## trigonal NbMoSi$_{2}$C$_{4}$ (P3m1, no. 156), ordered, space group P3m1, 30% unlike pairs
r²SCAN+rVV10 results
remark: doubtful: the average over energy may be far from the value at the Fermi level itself, and can even change the other way
density of states within about 0.4 eV of the Fermi level: 0.417 states/eV per atom

## orthorhombic Sc$_{2}$Ni$_{2}$Ge$_{3}$ (Cmcm, no. 63)
PET-OMat-S (machine-learned potential) results
remark: without LO-TO splitting
highest zone-center phonon: 288 cm-1